gas-phase ion-pair formation e⁻ + WO2(OMe) → WO(OMe)⁺ + O⁻ + e⁻ by ωB97M-V//ωB97X-D3(BJ) (remark: not checked against measurements; a ground state's spin is unsure) -> Eth (thermochemical, 0 K) 13.41 eV
bare W(110), tricarbonyl(cycloheptatriene)molybdenum adsorbed on a full inhibitor layer of bis(dimethylamino)dimethylsilane (bound by SiMe2(NMe2)2 → SiC4H12N* + C2H6N*; 1.3 per nm²), 1.48 nm² cell by rev-vdW-DF2//r2SCAN+rVV10 (remark: not checked against measurements; it binds more strongly between the inhibitors) -> adsorption energy for molecular (undissociated) adsorption, negative if favorable -0.51 eV
a-Y2O3/a-SiO2 stack, Si atom (bonded to 4 O at 1.60 to 1.63 Å; 6.2 Å into the amorphous SiO2 from the interface) in a stack by PBEsol ΔSCF on HSE06 geometries (remark: atoms' shifts narrowly missed their lab check; one small model of the interface; the frozen core made Si's shifts 12% too large in test molecules) -> Si 2p binding energy shift relative to the average inside the amorphous SiO2 0.00 eV, initial-state contribution to the Si 2p core-level shift relative to the mean line inside the amorphous SiO2 -0.04 eV, Si 2p binding-energy shift due to final-state effects (reference: average line inside the amorphous SiO2 film) 0.04 eV
amorphous InGaZnO4, O atom (neighbours Ga at 1.98 Å (which has 5 O), Zn at 2.01 Å (3 O), In at 2.23 Å (6 O), In at 2.23 Å (6 O); 3.23 Å from the defect) at an O vacancy (charge +1; the missing O was bonded to 1 Ga and 3 Zn; nearest metals Zn at 1.8 Å, Zn at 1.9 Å, Zn at 2.6 Å, Ga at 3.0 Å and In at 3.4 Å) by HSE06 on r2SCAN geometries (remark: not checked against measurements; a learned potential made the glass; this form is never the stable one in HSE06) -> contact hyperfine parameter for O-17 -20.4 MHz, ¹⁷O hyperfine tensor eigenvalue closest to zero -13.6 MHz, ¹⁷O hyperfine principal value (intermediate in magnitude) -14.0 MHz, principal value of A(¹⁷O) with the largest magnitude -33.4 MHz
non-crystalline SiO2 with 4.1 surface OH per nm², reaction O-H* + O-Ru(C5H5)* → (O)2Ru* + CpH (later ligand exchange; following O-H* + RuCp2 → O-Ru(C5H5)* + CpH; the grafted Ru is bonded to one O and one OH of the surface), periodic surface cell, 1.45 nm² by r2SCAN+rVV10 (remark: not checked against measurements; may be largely strain; one patch of a glass that a learned potential made) -> reaction energy to the separated products 3.63 eV, energy of reaction to the adsorbed products (desorption not included) 0.74 eV, E_des (product) 2.89 eV
bare ruthenium(0001), HfCl4 adsorbed on a full inhibitor layer of butanal (bound by butanal → C4H7O* + ½ H2; 3.8 per nm²), less one molecule per cell,, supercell area 1.57 nm², p_gas = 10 Pa by transition-state theory on rev-vdW-DF2//r2SCAN+rVV10 (remark: not checked against measurements; the inhibitors move aside, over an unknown barrier; with estimated vibrations) -> log10(equilibrium coverage) of the molecularly adsorbed species at 250 °C, as a fraction of sites and with reactions neglected 0.0
Si dangling bond (O_3≡Si•) near the nitrided SiO2/Si(001) interface, 5.8 Å into the amorphous SiO2 from interface 1, total charge 0, reaction: Si• + H2 → Si-H + H by r2SCAN + transition-state theory with a kT/h prefactor (remark: one path at one site in one model; the same calculation in HSE06 missed its lab check) -> log10 of the ZPE-corrected forward rate constant in s⁻¹ at 125 °C 10.2, log10 of the ZPE-corrected forward rate constant in s⁻¹ at 400 °C 11.5
titanium trialuminide (I4/mmm, No. 139), titanium atoms randomly occupying aluminum lattice sites, tetragonal D022, Al-site defect fraction 16%, equivalent to 12.0 in every 100 lattice sites, static atoms, orientationally averaged by r2SCAN + Kubo-Greenwood on PBEsol geometries (remark: not checked against measurements) -> residual resistivity ρ0 177 micro-ohm cm, ratio of residual resistivity ρ0 to defect content 15 μΩ cm per % of sites
bixbyite In2O3 (Ia-3), Bi on In's site, on the In site with 6 O neighbours at a mean 2.19 Å, net spin 1 μB at charge +1 and 0 μB at charge 0 by HSE06 (remark: such barriers missed their lab check, and real ones can be far lower) -> Marcus barrier for conduction-band electron capture by the +1 charge state 0.00 eV
amorphous Si3N4 with 4.3 NH2 and 4.3 NH per 100 Å² of surface, reaction [C5H7O2]* + Mo(NtBu)2(NMe2)2 → NMe2* + [C5H7O2]Mo(NtBu)2(NMe2) (Mo(NtBu)2(NMe2)2 = bis(tert-butylimido)bis(dimethylamido)molybdenum) at a full inhibitor layer of acetylacetone (enol) (bound by Hacac + NH2* → C5H7O2* + NH3; 3.4 per nm²), simulation cell cross-section 1.16 nm² by optB88-vdW//r2SCAN+rVV10 (remark: not checked against measurements; crowded by its periodic images; from a constrained structure, not a true saddle; its edge-sharing tetrahedra may be unusually reactive; one patch of a glass that a learned potential made; the slab has a lower form) -> activation energy from the adsorbed state 5.66 eV
short-circuited thin-film capacitor of (001)-oriented P4mm PbTiO3 contacted by the RuO2 planes of two SrRuO3(001) electrodes, 17 cation planes thick, ending in PbO, cubic perovskite SrRuO3 strained to fit the film, abrupt single-domain model, with Ba in place of all the outermost cations at its top interface, polarized away from the top interface by r2SCAN+rVV10 (remark: not checked against measurements; sensitive to spin; a band edge is near the Fermi level in r2SCAN+rVV10, so carriers may spill into the film) -> out-of-plane electric field in the film (negative when opposite to the polarization) -4.6 MV/cm
the reaction Mo(PhMe)2(g) + 7 HCHO(g) → Mo(s) + 7 C2H2(g) + 7 CO(g) + 8 H2(g) by RPBE//rev-vdW-DF2 (remark: this method missed its lab check, putting depositions too far uphill) -> electronic energy of reaction 16.99 eV, ΔG_rxn (200 °C, each gas at 1 bar) 5.18 eV, ΔG_rxn (300 °C, each gas at 1 bar) 3.14 eV, ΔG_rxn (400 °C, each gas at 1 bar) 1.08 eV
m-hafnium oxide, point defect Ni_Hf, overall spin moment 1 μB when the defect charge is +1, 2 μB when it is 0 by r²SCAN (remark: the same atoms are lower as another defect; the spin is unsure; this method missed its lab check) -> donor level (+1/0) above Ev 0.50 eV, donor ionization energy (+1/0) 4.09 eV
Chevrel-phase Mo6AgS8, crystal structure from r2SCAN by HSE06 -> ballistic conductance per unit area across the (0001) plane 0.216 ×10¹⁵ S/m², ballistic conductance per unit area across the (10-10) plane 0.204 ×10¹⁵ S/m², ballistic conductance per unit area across the (11-20) plane 0.206 ×10¹⁵ S/m², ballistic conductance per unit area across the (10-11) plane 0.197 ×10¹⁵ S/m²
atomic I adsorbed on Si-terminated hexagonal MoSi2(10-11) by optB88-vdW//rev-vdW-DF2 (remark: the same calculation in rev-vdW-DF2 missed its lab check; the surface itself rearranges) -> binding energy to the surface (negative if bound) -2.66 eV, formation energy (reference species: HI(g), H2(g)) -1.58 eV
Si3H8(a) → SiH3SiH2(a) + SiH3(a), NiSi(111), Ni/Si termination by RPBE//rev-vdW-DF2 (remark: the reactant is unbound in this method, so this means little) -> Ea from the adsorbed reactant 0.87 eV
zinc blende GeSi, point defect Ca_Si, ordered structure, charge state -2, off-center Ca, free-carrier scattering neglected, defect concentration 1 × 10²⁰ cm⁻³ by HSE06 (partly with r2SCAN force constants) + T-matrix and Boltzmann transport (remark: the same calculation in r2SCAN missed its lab check on dopants that give free carriers; from a small supercell, whose images affect the defect strongly; the real, disordered material conducts heat much less well) -> average defect scattering rate of 0.5 THz phonons from the force-constant difference alone 0.067 ns⁻¹, average defect scattering rate of 1 THz phonons from the force-constant difference alone 1.3 ns⁻¹, average defect scattering rate of 1.5 THz phonons from the force-constant difference alone 12 ns⁻¹, average defect scattering rate of 2 THz phonons from the force-constant difference alone 210 ns⁻¹, average defect scattering rate of 3 THz phonons from the force-constant difference alone 130 ns⁻¹, average defect scattering rate of 4 THz phonons from the force-constant difference alone 98 ns⁻¹
bare CoSi2(111), ending in a Si-Co-Si trilayer, C atom (in C4CoO4; bonded to O and Co; C-O 1.14 Å, C-Co 1.79 Å; one of 2 alike) of reacted Co2(CO)8 (split into 2 × C4CoO4 (on Co and Si)), coverage 0.91 per nm² by PBEsol ΔSCF on r2SCAN+rVV10 geometries (remark: its lab check passed, but had no case like this; other products may be lower) -> C 1s core-level binding energy relative to EF (calibrated against one experimental peak) 286.19 eV
a shorted capacitor of wurtzite Al0.67Sc0.33N (0001) between Ir(111) electrodes, 8 cation planes thick, ordered alloy with zigzag chains of the rarer cation, fcc Ir strained to fit the film, abrupt single-domain model by self-consistent HSE06 on r2SCAN+rVV10 geometries (remark: not checked against measurements; a hybrid is unreliable in the metal) -> out-of-plane electric field in the film (negative when opposite to the polarization) 2.1 MV/cm
dual cation-doped m-ZrO2 (P21/c) with Gd on 6.25% and Ti on 3.12% of cation sites and charge-compensating vacancies on 1.56% of O sites, stress-free, Zr29Gd2TiO63 SQS supercell, one configuration by r2SCAN+rVV10 -> mean static relative permittivity at constant strain 19.9, minimum principal value of the static relative permittivity tensor at fixed strain 16.9, ε2^S (static, ε1^S ≤ ε2^S ≤ ε3^S, principal values) 20.6, largest principal static εr at constant strain 22.3
anatase TiO2 (I41/amd), Mg on Ti's site next to a vacancy of O, charge 0, atom: O with 2 Ti at 1.88 Å and 1 Mg at 2.01 Å, 2.0 Å from the defect by PBEsol ΔSCF on r2SCAN geometries (remark: such values missed their lab check) -> O 1s XPS chemical shift relative to the defect-free host -0.29 eV
the aqueous cleavage of the Si-O bond of Si(OH)3-OSi(OH)3 (a cluster model of SiO2) by acid hydrolysis with H3O⁺, 4 further explicit waters, etchant at 1 mol/L, associative path by PBE0-D3(BJ)/SMD//B3LYP-D4 (remark: this method missed its lab check; probably too high, as the hydronium must stay beside the bond) -> free energy of activation ΔG_act (25 °C, max. rise from reactants or any prior minimum) 82.0 kJ mol⁻¹, log10 of the pseudo-first-order Eyring rate constant per bond in s⁻¹ at 25 °C and 1 mol/L etchant -1.6
Si0.75Ge0.25(001)/SiO2 heterostructure with the Si0.75Ge0.25 epitaxially strained to Si, Ge atom (bonded to 3 Si at 2.38 to 2.39 Å and 1 Ge at 2.42 Å; 3.7 Å from the defect's centre; 4.8 Å into the Si0.75Ge0.25 from the interface) at a Si vacancy (charge -1; spin moment 1 μB; 4.8 Å into the Si0.75Ge0.25 from the interface) in a stack by HSE06 ΔSCF (remark: atoms' shifts narrowly missed their lab check; one small model of the interface; the alloy is an ordered stand-in; the mean of any spin-split line) -> Ge 2p core-level shift (CLS) from the mean binding energy inside the Si0.75Ge0.25 in the absence of the defect -0.50 eV
gas-phase AlH(CH3)2 + AlCl3 ligand-exchange product complex before dissociation into AlH(CH3)Cl and Al(CH3)Cl2, singlet spin state by ωB97X-D3(BJ) -> Mayer bond order (MBO) of the additional H–Al bond linking the reactants 0.47, Hirshfeld partial charge summed over the first reactant's atoms 0.06 e